- tetragonal SrZnSb2 (space group P4/nmm, no. 129), wavelength: 555, thickness: 10: PBEsol, for the best-conducting or the mean polarisation (remark: above a zero of ε1 at 1.54 eV that is too damped to count) energy of the lowest plasmon for the best-conducting or the mean polarisation 13.24 eV
- trigonal Ta3SeS5 (space group P31m, no. 157): r2SCAN+rVV10, for the best-conducting or the mean polarisation energy of the lowest plasmon for the best-conducting or the mean polarisation 21.89 eV
- orthorhombic Pt3Ga2Al3Si (space group Imm2, no. 44), wavelength: 532, thickness: 10: PBEsol, for the best-conducting or the mean polarisation energy of the lowest plasmon for the best-conducting or the mean polarisation 16.58 eV
- LiBiSb2 (space group P4/mmm): r2SCAN+rVV10, for the best-conducting or the mean polarisation energy of the lowest plasmon for the best-conducting or the mean polarisation 4.66 eV
- monoclinic Cs2AuSn2 (space group C2/c, no. 15): r2SCAN, for the best-conducting or the mean polarisation energy of the lowest plasmon for the best-conducting or the mean polarisation 7.77 eV
- trigonal Na2Li3Cu2Ge2 (space group P-3m1, no. 164), wavelength: 633, thickness: 10: PBE, for the best-conducting or the mean polarisation energy of the lowest plasmon for the best-conducting or the mean polarisation 11.71 eV
- BaGeSiH (space group P4/nmm), wavelength: 633, thickness: 10: r2SCAN, for the best-conducting or the mean polarisation energy of the lowest plasmon for the best-conducting or the mean polarisation 11.59 eV
- tetragonal Pt5TlAs (space group P4/mmm, no. 123): r2SCAN, for the best-conducting or the mean polarisation energy of the lowest plasmon for the best-conducting or the mean polarisation 20.02 eV